Formula  Space group  Case  Method  Remark  Result
triclinic BaSi7P10  #1  point defect Te_P (site 3 of 10), 1/20 substitution  GGA-PBEsol  doubtful  substitution energy 1.12 eV
monoclinic CdPSe2S  #12  nanosheet, number of layers: 1  TM  -  calculated E_gap 1.88 eV
monoclinic In2Ge2O7  -  point defect B_Ge, 1/6 substitution  LDA  -  net μ_spin per cell 1 μB; maximum local spin moment 0.449 μB
orthorhombic ordered MgS0.25Te0.75  #31  point defect Sb_Mg (site 3 of 3), 1/16 substitution  DSH  -  calculated largest spacing between adjacent energy levels near the Fermi level 1.891 eV; calculated E_LUMO − E_HOMO 1.891 eV; net μ_spin per cell 1 μB; maximum local spin moment 0.510 μB